Computed values

1. tetragonal Ba6Ga2O8(O2) (I4/m, tetragonal): r2SCAN bulk elastic modulus 70 GPa
2. Y5Tl2Te2 (Cmce): r2SCAN bulk elastic modulus 62 GPa
3. orthorhombic YIr2B2 (Fddd, orthorhombic): r2SCAN bulk elastic modulus 210 GPa
4. trigonal NiIr2O6 (P321, trigonal): r2SCAN bulk elastic modulus 242 GPa